When tetragonal BaTe2 (I4/mcm) (-1% equibiaxial strain in (001)) is calculated with r2SCAN (remark: without LO-TO splitting), the ω_max(Γ) is 181 1/cm.

When cubic PdPt3 (Fm-3m) is calculated with EAM (force field), the mean atomic volume is 15.5 Å³/atom.